First-principles data

formula & case & functional & Si-O WBO (bond to leaving group) & IAO partial charge of the central Si [e] & leaving-oxygen IAO charge [e] & Wiberg bond order (WBO) of the new silicon–fluorine bond \\
\hline
first intermediate in the aqueous cleavage of the Si-O bond of Si(OSiH3)3-OH (a cluster model of SiO2) by HF with HCl & 3 further explicit waters, etchant at 1 mol/L, its parts already together, associative path; at this point: adduct & ωB97M-V/SMD//B3LYP-D4 & 0.62 & 1.91 & -0.81 & 0.48 \\